First-principles data

subsurface interstitial N under the Mo(110) surface, the most weakly bound atom of an adsorbed layer of 5.3 N atoms/nm² (3 per cell), with the others left on the surface, most stable site up to 2.15 Å deep by rev-vdW-DF2 => height of N above the clean surface's top atoms -0.84 Å, distance from N to the nearest Mo 1.97 Å, distance from N to the nearest other N of the layer 3.57 Å, Bader charge of N -1.43 e
atomic nitrogen adsorbed on the Ni–Si-terminated (111) surface of NiSi, axes b < a < c, 1.3 N atoms/nm², most stable site by rev-vdW-DF2 => height of N above the clean surface's top atoms 0.51 Å, distance from N to the nearest Si 1.78 Å, Bader charge of N -2.07 e
adsorbed N atom on the Ru(0001) surface, weakest-bound N at 5.2 atoms/nm² (3/cell), most stable site, others still adsorbed by rev-vdW-DF2 => height of N above the clean surface's top atoms 1.13 Å, distance from N to the nearest Ru 1.92 Å, distance from N to the nearest other N of the layer 4.69 Å, Bader charge of N -0.80 e
N in place of one Al atom 2.8 Å below the Al-terminated RuAl(100) surface, N relaxes off the site by rev-vdW-DF2 => height of N above the clean surface's top atoms -4.08 Å, displacement of N from the lattice site 1.26 Å, distance from N to the nearest Al 1.98 Å, distance from N to the nearest Ru 2.02 Å, Bader charge of N -1.15 e, largest displacement of a host atom 0.26 Å